First-principles data

sample 3 of the contact of amorphous Ti0.33Si0.67 on silicon with Si replaced by P at plane 4, site 1 (4 Si neighbours) by r²SCAN (our DFT code, on VASP's structure) -> dopant segregation energy referenced to the bulk -0.43 eV, electron Schottky barrier shift ΔφBn -0.930 eV
P impurity occupying Si site 1 in layer 4 of an amorphous Ti0.50(Si,Ge)0.50 contact to Si0.5Ge0.5 (2 Ge and 2 Si neighbors, wide sample 4) by HSE06+SOC -> dopant segregation energy referenced to the bulk -0.64 eV, electron Schottky barrier shift ΔφBn -0.244 eV